With r2SCAN+rVV10, we obtain for hexagonal Ba$_{3}$Ti$_{3}$O$_{6}$(BO$_{3}$)$_{2}$ (P-62m) a net spin moment of 0.0 μ_B/atom.

With DFT-r2SCAN, we obtain for a (1 1 -2)-oriented monoclinic Ba$_{2}$SrCa$_{2}$Ge$_{2}$N$_{6}$ surface (C2/c) an E$_{surf}$ of 0.9 J/m^2.